[PET-OMAD-S (machine-learned potential)] TiTaW2 [P4/mmm]: elastic constant C44 = 43.94 GPa, Poisson's ratio (Voigt–Reuss–Hill average) = 0.403, v_L (polycrystal) = 4.125 km s⁻¹, polycrystalline shear wave velocity = 1.663 km s⁻¹, Debye characteristic temperature from elastic data = 222.2 K
[DFT (PBEsol)] ScInAlN3 [P3m1]: a = 3.119 Å, lattice constant c = 7.601 Å, density = 5.932 g cm⁻³, mean NN distance = 2.169 Å, shortest In–X distance (X in the first shell) = 2.269 Å, longest In–neighbour distance in the first coordination sphere = 2.303 Å
[SCAN] ordered Ga0.5Al0.5P [P3m1], at 2 GPa: volume per atom = 20.1 Å^3/atom
[PBEsol+D3(BJ)] AlBPSb [P3m1], at 6 GPa: hole effective mass (harmonic mean over directions) = 0.297 m₀